According to r²SCAN+rVV10, the interface between Sb(0001) and rutile-structured SnO2(101) (remark: this method failed a lab check: a work of adhesion's change between two substrates) has a work of separation of 0.64 J/m², a Wad (capped at 2γ_metal) of 0.60 J/m² and a contact angle of 0 deg.
At the r²SCAN+rVV10 level, Co2B(110) covered by BaPd(010) shows a work of separation of 1.88 J/m², a shortest distance across the interface of 2.48 Å and a work function difference (BaPd minus Co2B) of -2.70 eV.
According to r²SCAN+rVV10, CuInS2(110) covered by Ge(110) has a work of separation of 1.68 J/m², a minimum film–substrate interatomic distance of 2.33 Å and an interfacial dipole of 0.00 eV.
At the r²SCAN+rVV10 level, the interface between NiAl(110) and fluorite-structured NiSi2(111) shows a work of separation of 2.61 J/m², a Wad (capped at 2γ_metal) of 2.61 J/m², a contact angle of 72 deg and an interface spacing of 1.81 Å.
According to r²SCAN+rVV10, Pm-3m PaIr3(110) on Pm-3m FeCo(110) has a work of separation of 5.23 J/m², a shortest distance across the interface of 2.48 Å and a work function difference (PaIr3 minus FeCo) of -0.49 eV.
At the r²SCAN+rVV10 level, YPO4(100) covered by NbO2(100) shows a work of separation of 0.72 J/m², a shortest distance across the interface of 2.22 Å and an interfacial dipole of -0.12 eV.
According to r²SCAN+rVV10, P213 PtAl(111) on I41/amd ZrSiO4(100) (remark: this method failed a lab check: work of separation) has a work of separation of 1.37 J/m².
According to r²SCAN+rVV10, Pt2Ge3(100) covered by Ti3AlN(100) has a work of separation of 3.64 J/m², a shortest distance across the interface of 2.40 Å and a work function difference (Ti3AlN minus Pt2Ge3) of -0.80 eV.